DFT results

We ran CCSD(T)//ωB97X-D3(BJ) on the gas-phase dissociative ionization e⁻ + Mg(SMe)2 → Mg(SMe) + SMe⁺ + 2 e⁻ (remark: not checked against measurements) and found that its thermochemical threshold at 0 K is 12.45 eV.
We ran ωB97M-V//ωB97X-D3(BJ) on the SiCl2⁻ + Br dissociation channel of electron attachment to an isolated SiCl2Br molecule (remark: not checked against measurements) and found that its thermochemical threshold at 0 K is 0.86 eV.
We ran PBE0-D3(BJ)//ωB97X-D3(BJ) on the process e⁻ + P(OH) → P⁻ + OH (DEA, gas phase) (remark: not checked against measurements) and found that its thermochemical threshold at 0 K is 2.99 eV.
We ran B2GP-PLYP-D3(BJ)//ωB97X-D3(BJ) on the gas-phase dissociative electron attachment e⁻ + Ni(EtCp)(OH) → Ni(OH)⁻ + EtCp (remark: not checked against measurements; a ground state's spin is unsure) and found that its thermochemical threshold at 0 K is 2.62 eV.
When the OH⁻ + F dissociation channel of electron attachment to an isolated HOF molecule is calculated with PBE0-D3(BJ)//ωB97X-D3(BJ) (remark: not checked against measurements), the thermochemical threshold at 0 K is 0.36 eV.
We ran CCSD(T)//ωB97X-D3(BJ) on the gas-phase ion-pair formation e⁻ + HfCl2Br2 → HfCl2Br⁺ + Br⁻ + e⁻ (remark: not checked against measurements) and found that its thermochemical threshold at 0 K is 8.97 eV.
When the gas-phase dissociative electron attachment e⁻ + SeMe(iPr) → Se(iPr) + CH3⁻ is calculated with ωB97M-V//ωB97X-D3(BJ) (remark: not checked against measurements), the thermochemical threshold at 0 K is 2.57 eV.
When the gas-phase dissociative electron attachment e⁻ + FeCl(CO)3 → Fe(CO)3 + Cl⁻ is calculated with PBE0-D3(BJ)//ωB97X-D3(BJ) (remark: not checked against measurements; a ground state's spin is unsure), the thermochemical threshold at 0 K is -0.06 eV.
When the gas-phase ion-pair formation e⁻ + CF3SF5 → SF4CF3⁺ (as loosely held pieces) + F⁻ + e⁻ (parent molecule: trifluoromethylsulfur pentafluoride) is calculated with r2SCAN-D4//ωB97X-D3(BJ) (remark: not checked against measurements), the thermochemical threshold at 0 K is 7.99 eV.
When the ionizing collision of an electron with a free BH(OH)2 molecule producing B(OH)2 + H⁺ + 2e is calculated with ωB97M-V//ωB97X-D3(BJ) (remark: not checked against measurements), the thermochemical threshold at 0 K is 18.01 eV.
We ran B2GP-PLYP-D3(BJ)//ωB97X-D3(BJ) on the gas-phase dissociative electron attachment e⁻ + Si(OEt)3 → Si(OEt)2⁻ + OEt (remark: not checked against measurements; a structure keeps a stray imaginary mode) and found that its thermochemical threshold at 0 K is 3.13 eV.
We ran PBE0-D3(BJ)//ωB97X-D3(BJ) on the gas-phase ion-pair formation e⁻ + SnCl2Br → SnCl2⁺ + Br⁻ + e⁻ (remark: not checked against measurements) and found that its thermochemical threshold at 0 K is 8.03 eV.
When the ionizing collision of an electron with a free SnH2(NH2)2 molecule producing SnH(NH2)2 + H⁺ + 2e is calculated with ωB97M-V//ωB97X-D3(BJ) (remark: not checked against measurements), the thermochemical threshold at 0 K is 16.50 eV.
We ran r2SCAN-D4//ωB97X-D3(BJ) on the gas-phase ion-pair formation e⁻ + TaCl3(OiPr) → TaCl2(OiPr)⁺ + Cl⁻ + e⁻ (remark: not checked against measurements) and found that its thermochemical threshold at 0 K is 7.44 eV.
When the gas-phase ion-pair formation e⁻ + AlMeCl2 → AlCl2⁻ + CH3⁺ + e⁻ is calculated with B2GP-PLYP-D3(BJ)//ωB97X-D3(BJ) (remark: not checked against measurements), the thermochemical threshold at 0 K is 11.02 eV.
We ran CCSD(T)//ωB97X-D3(BJ) on the gas-phase electron-impact dissociative ionization e + LaFCl2 → LaCl2⁺ + F + 2e (remark: not checked against measurements) and found that its thermochemical threshold at 0 K is 12.74 eV.
When the gas-phase electron-impact dissociative ionization e + SiF3Br → SiF3⁺ + Br + 2e is calculated with B2GP-PLYP-D3(BJ)//ωB97X-D3(BJ) (remark: not checked against measurements), the thermochemical threshold at 0 K is 13.28 eV.
We ran r2SCAN-D4//ωB97X-D3(BJ) on the reaction HfCl2I(g) + e⁻ → HfClI(g) + Cl⁻(g) (remark: not checked against measurements) and found that its thermochemical threshold at 0 K is 1.85 eV.
When the gas-phase DI process e⁻ + SiH2(NH2)2 → 2e⁻ + SiH2(NH2)⁺ + NH2 is calculated with ωB97M-V//ωB97X-D3(BJ) (remark: not checked against measurements), the thermochemical threshold at 0 K is 11.18 eV.
We ran PBE0-D3(BJ)//ωB97X-D3(BJ) on the gas-phase dissociative ionization e⁻ + TaF5(NMe3) → TaF4(NMe3)⁺ + F + 2 e⁻ (remark: not checked against measurements) and found that its thermochemical threshold at 0 K is 12.17 eV.
We ran B2GP-PLYP-D3(BJ)//ωB97X-D3(BJ) on the MgCl⁻ + I dissociation channel of electron attachment to an isolated MgClI molecule (remark: not checked against measurements) and found that its thermochemical threshold at 0 K is 1.88 eV.
When the gas-phase dissociative ionization e⁻ + BCl2(OiPr) → BCl2 + OiPr⁺ (rearranged) + 2 e⁻ is calculated with B2GP-PLYP-D3(BJ)//ωB97X-D3(BJ) (remark: not checked against measurements), the thermochemical threshold at 0 K is 11.50 eV.
We ran ωB97M-V//ωB97X-D3(BJ) on the gas-phase dissociative electron attachment e⁻ + Co(EtCp)2 → Co(EtCp) + EtCp⁻ (remark: not checked against measurements) and found that its thermochemical threshold at 0 K is 1.98 eV.
We ran ωB97M-V//ωB97X-D3(BJ) on the reaction MoO2Cl(g) + e⁻ → MoO2(g) + Cl⁻(g) (remark: not checked against measurements) and found that its thermochemical threshold at 0 K is 0.95 eV.